DFT results

Q: What does PBEsol ΔSCF on r2SCAN+rVV10 geometries give for a surface Ti atom (bonded to H and 8 Si, and to C of the adsorbate; level with the adsorbate-free surface's top heavy atom) beside reacted Pt(MeCp)Me3 (split into C3H9Pt (on Si and Ti) and C6H7 (on Ti)) on bare C54-TiSi2(001) (coverage 0.64 per nm²) (remark: its lab check passed, but had no case like this; the thin slab distorts; the surface is metastable, as it has a lower form; other products may be lower)?
A: The Ti 2p3/2 binding energy shift relative to the substrate peak is 0.69 eV.

Task: estimate the PBEsol ΔSCF on r2SCAN+rVV10 geometries result for a surface Ti atom (bonded to 5 N, and to N of the adsorbate; 0.1 Å below the adsorbate-free surface's top heavy atom) beside intact adsorbed SiMe3(NMe2) on bare TiN (100) substrate (surface coverage 0.86 nm⁻²) (remark: its lab check passed, but had no case like this).
Answer: Ti 2p3/2 binding energy shift relative to the substrate peak 0.14 eV